cubic MnIr$_{2}$Se$_{4}$ [Fd$\bar{3}$m] by r2SCAN+rVV10 -> volume 20.8 Å³/atom
trigonal Rb$_{3}$Fe$_{2}$Cl$_{9}$ [P$\bar{3}$m1] by r2SCAN+U+rVV10 -> volume 25.4 Å³/atom
monoclinic Li$_{2}$ZnAl$_{2}$S$_{5}$ [C2] by r²SCAN -> magnetic moment 0.00 μB/atom
hexagonal ZrCo$_{3}$Si$_{2}$ [P6/mmm] by r²SCAN -> formation energy -0.58 eV/atom